| compound | system | functional | remark | result |
|---|---|---|---|---|
| hexagonal La2O3 | strontium–yttrium defect pair (Sr_La–Y_La), 0 charge state, S = 1/2, symmetry close to C1 | r²SCAN on HSE06 geometries | a lower, rearranged state exists | total net spin on lanthanum atoms 0.00 electrons; total net spin on oxygen atoms 1.02 electrons; total net spin on strontium atoms -0.01 electrons; total net spin on yttrium atoms -0.01 electrons |
| a-In-Ga-O (cation ratio In:Ga = 2:1) | O atom (bonded to 3 In and 1 Ga; 2.75 Å from the defect) at interstitial H (charge -1; as H on metal; nearest metals In at 2.0 Å, In at 2.0 Å, Ga at 3.0 Å, Ga at 3.2 Å and In at 3.5 Å) | LAK on r²SCAN geometries | such values missed their lab check; a learned potential made the glass; usually not the lowest form at this charge; includes a lasting rearrangement of the glass; the sign means little, as η is near 1 | ¹⁷O quadrupolar coupling constant C_Q -2.46 MHz |